DFT results

When AgCs₂SbI₆ (R3̄, rhombohedral) is calculated with r2SCAN+rVV10, the effective mass of electrons is 0.23 m_e.
We ran HSE06 on Pb₂CO₃I₂ (P2₁/c, monoclinic) and found that its theoretical smallest direct band-gap energy E_g,dir is 2.98 eV.
In experiments on KPO3 (monoclinic, P21/c), the formation enthalpy is -1246 kJ/mol. We ran r²SCAN on KPO₃ (P2₁/c, monoclinic) and found that its formation energy per atom is -2.45 eV atom⁻¹.
We ran r²SCAN on Mg₈Ca₁₃Te₇O₄₂ (R3, rhombohedral) (remark: without LO-TO splitting) and found that its maximum zone-center phonon frequency (no LO-TO splitting) is 782 cm⁻¹.
We ran r²SCAN on AlSrSiN₃ (Cc, monoclinic) and found that its hydrostatic piezoelectric coefficient d_h is 1.1 pC/N, its maximum shear piezoelectric coefficient is 7.4 pC/N and its highest piezoelectric coupling k² for thickness-shear vibration is 4.1 %.
We ran r2SCAN+rVV10 on PbZnNa₂ (Cmcm, orthorhombic) and found that its formation energy per atom is -0.15 eV atom⁻¹.
In experiments on GaS (P63/mmc), the refractive index is 2.715 (at 633 nm). We ran r2SCAN, of the electrons alone on GaS (C2/m, monoclinic) and found that its birefringence magnitude is 0.422 and its index of refraction (n) is 2.455.
We ran r2SCAN+rVV10, averaged at 300 K on CrSrTe₂ (Cmcm, orthorhombic) and found that its average effective mass of holes is 0.45 m_e.
We ran r2SCAN+rVV10 on BiPbNa (Cmmm, orthorhombic) and found that its formation energy per atom is -0.24 eV atom⁻¹.
When AuLiS₂ (Cm, monoclinic) is calculated with PBE, the V/N is 21.9 A^3/atom.
When LiAlSn (P63mc) is calculated with r2SCAN, for the best-conducting or the mean polarisation, the photon energy at which the imaginary part of the interband dielectric function reaches 1 (highest-conductivity polarization or polarization average) is 0.82 eV.
We ran r²SCAN on Pt2PbBi3 (Pm) and found that its V/N is 26.6 A^3/atom.
When Ca7Ni2Si (R-3m) is calculated with r²SCAN, the mass density is 2.15 g cm⁻³ and the cohesive energy per atom is 3.08 eV atom⁻¹.
When SnSrF₄ (P4/nmm, tetragonal) is calculated with r2SCAN+rVV10, the theoretical smallest direct band-gap energy E_g,dir is 4.44 eV.
We ran r2SCAN+rVV10 on NaGaCl4 (I-42m) and found that its net magnetic moment μ is 0.00 Bohr magnetons per atom.
We ran HSE06 on ZrBeN₂ (P3m1, trigonal) and found that its theoretical energy gap is 2.96 eV.
When TcLiN₂ (P6₃/mmc, hexagonal) is calculated with HSE06, the theoretical smallest direct band-gap energy E_g,dir is 2.64 eV.
We ran r²SCAN on LiCsO (P2₁/c, monoclinic) and found that its mass density is 4.23 g cm⁻³, its decomposition energy (negative if stable) is 26 meV atom⁻¹ and its cohesive energy per atom is 3.22 eV atom⁻¹.
When Mo2O6·H2O (R3) is calculated with r²SCAN, the mass density is 3.42 g cm⁻³, the decomposition energy (negative if stable) is 12 meV atom⁻¹ and the cohesive energy per atom is 5.04 eV atom⁻¹.
When BiSn₄TlBa₂ (R3̄m, rhombohedral) is calculated with r2SCAN+rVV10, the net magnetic moment μ is 0.00 Bohr magnetons per atom.
When Sn₂Ir (I4/mcm, tetragonal) is calculated with r²SCAN, the smallest principal value of the plasma frequency tensor is 4.14 eV, the maximum directional plasma frequency ω_p,max is 5.59 eV, the root-mean-square Fermi speed ⟨v_F²⟩^(1/2) is 8.15 10⁵ m/s, the ρλ figure of merit is 16.3 10⁻¹⁶ Ω m², the ρλ along the best axis is 14.5 10⁻¹⁶ Ω m² and the ρ × λ (worst-case axis) is 21.8 10⁻¹⁶ Ω m².
We ran r²SCAN on Pb₂NaKO₃ (P222₁, orthorhombic) and found that its mass density is 6.45 g cm⁻³ and its cohesive energy per atom is 3.69 eV atom⁻¹.
We ran HSE06 on MnLiSb (P6₃mc, hexagonal) and found that its theoretical energy gap is 1.25 eV.
When HgRaO₂ (R3̄m, rhombohedral) is calculated with r2SCAN+rVV10, the net magnetic moment μ is 0.00 Bohr magnetons per atom.
When Na₃ON₃ (R3̄m, rhombohedral) is calculated with HSE06, the theoretical smallest direct band-gap energy E_g,dir is 3.76 eV.
We ran r²SCAN on Cu3Au-type InLa₃ (remark: the magnetic order is undecided) and found that its net magnetic moment μ is 0.24 Bohr magnetons per atom.
We ran r²SCAN on AlScGeH (P4/nmm, tetragonal) and found that its theoretical energy gap is 0.00 eV.
When RhSr₂Ge (P4/nmm, tetragonal) is calculated with r²SCAN, the formation energy per atom is -0.56 eV atom⁻¹.
We ran r2SCAN+rVV10 on LaBa₂N₂Cl (P3̄m1, trigonal) and found that its min ω_opt(Γ) is -108 cm⁻¹ and its top of the phonon spectrum at Γ with the LO–TO correction applied is 455 cm⁻¹.
When Pb₂K₂S₃ (C2/c, monoclinic) is calculated with r²SCAN, the theoretical smallest direct band-gap energy E_g,dir is 2.23 eV.
When Ca₂NCl (R3̄m, rhombohedral) is calculated with HSE06, the theoretical smallest direct band-gap energy E_g,dir is 3.50 eV.
We ran r2SCAN+rVV10 on CsScTe2 (P63/mmc) and found that its min ω_opt(Γ) is 33 cm⁻¹ and its top of the phonon spectrum at Γ with the LO–TO correction applied is 248 cm⁻¹.